First-principles data

crystal, symmetry, case, method, result
WCr10, C2/m, "biaxial ε∥ = -0.5%, (010) plane", PET-MAD-S 1.6 (machine-learned potential), "energy relative to the unstrained cell 0.916 meV/atom; mean in-plane stress, positive in tension -2.389 GPa"
Mg2RhCuO6, R3, +3% axial strain in the [11-20] direction, SevenNet-l3i5 (machine-learned potential), "energy relative to the unstrained cell 3.551 meV/atom; uniaxial stress, positive in tension 3.719 GPa"
CaTiGe2O7, C2, +1% biaxial strain in the (001) plane, MACE-MPA-0 (machine-learned potential), "energy relative to the unstrained cell 1.368 meV/atom; mean in-plane stress, positive in tension 1.709 GPa"
DyRuNi, Imma, "biaxial ε∥ = -2.4%, (100) plane", PET-OMat-S (machine-learned potential), "energy relative to the unstrained cell 11.29 meV/atom; mean in-plane stress, positive in tension -4.728 GPa"
Ca2MoO5, C2, -1.5% biaxial strain in the (001) plane, SevenNet-0 (machine-learned potential), "energy relative to the unstrained cell 2.362 meV/atom; mean in-plane stress, positive in tension -1.633 GPa"
Ca3Ga2O6, I4/mmm, -1% axial strain in the [100] direction, PET-OMat-S (machine-learned potential), "energy relative to the unstrained cell 0.092 meV/atom; uniaxial stress, positive in tension -0.257 GPa"
GaAl3BP5, R3m, "+1% biaxial strain in the (10-10) plane, other dimensions held", PET-MAD-S 1.6 (machine-learned potential), "energy relative to the unstrained cell 2.740 meV/atom; mean in-plane stress, positive in tension 2.226 GPa"
BaAl4, I4/mmm, "(001)-plane biaxial strain: +1.5%, cell clamped out of plane", PET-OMAD-S (machine-learned potential), "energy relative to the unstrained cell 3.545 meV/atom; mean in-plane stress, positive in tension 1.586 GPa"
titanium, R-3m, "+1.6% [1-100] uniaxial strain, lateral dimensions fixed", MEAM (force field), "energy relative to the unstrained cell 2.353 meV/atom; uniaxial stress, positive in tension 2.633 GPa"
IrIn2, Fddd, "biaxial ε∥ = -1.5%, (001) plane", PET-MAD-S 1.6 (machine-learned potential), "energy relative to the unstrained cell 5.873 meV/atom; mean in-plane stress, positive in tension -3.114 GPa"
D022 VPt3, I4/mmm, +0.75% biaxial strain in the (100) plane, MACE-MPA-0 (machine-learned potential), "energy relative to the unstrained cell 1.655 meV/atom; mean in-plane stress, positive in tension 2.315 GPa"
MnAu2Ag6, P-1, "+2% uniaxial strain along [100], other dimensions held", SevenNet-l3i5 (machine-learned potential), "energy relative to the unstrained cell 2.616 meV/atom; uniaxial stress, positive in tension 2.322 GPa"
rutile SnO2, P42/mnm, +0.75% shear strain between [110] and [001], LAK, energy relative to the unstrained cell 0.213 meV/atom; shear stress 0.761 GPa
EuSrTi2O6, I-42m, "biaxial ε∥ = -1.5%, (001) plane", MACE-MPA-0 (machine-learned potential), "energy relative to the unstrained cell 5.234 meV/atom; mean in-plane stress, positive in tension -4.647 GPa"
Ti2Nb4Mo8AlAg, C2/m, -0.8% axial strain in the [100] direction, MACE-MPA-0 (machine-learned potential), "energy relative to the unstrained cell 0.393 meV/atom; uniaxial stress, positive in tension -0.991 GPa"
GaAlS3, Cmc2_1, "biaxial ε∥ = -1.5%, (010) plane", rev-vdW-DF2, "energy relative to the unstrained cell 5.308 meV/atom; mean in-plane stress, positive in tension -2.813 GPa"